1. GeSiO4 (P321), external pressure of 6 GPa: HSE06@PBE calculated smallest direct gap 6.264 eV
2. PbGe4Se3Te2 (R3m), -1.2% (0001) biaxial strain: PBEsol calculated smallest direct gap 0.296 eV
3. AlGa2P3 (P3m1): PBE+D3(BJ) calculated smallest direct gap 1.956 eV
4. Zr2SrBaO6 (Amm2), +1.5% (100) biaxial strain: PBEsol calculated smallest direct gap 3.583 eV
5. CdS (P63/mmc), -1% uniaxial strain along [11-20]: HSE06@PBE calculated smallest direct gap 1.626 eV; vs experiment: unstrained CdS (wurtzite, P63mc): band gap = 2.5 eV
6. Bi3Sr2K5 (I4/mmm), with the lattice vectors of K5Sr2Sb3: PBE0 calculated smallest direct gap 1.161 eV
7. SnTiSr2O6 (I4/m), +1.6% [100] uniaxial strain, lateral dimensions fixed: r2SCANh calculated smallest direct gap 4.330 eV
8. InAl5P6 (Cm): HSE06@PBE calculated smallest direct gap 2.597 eV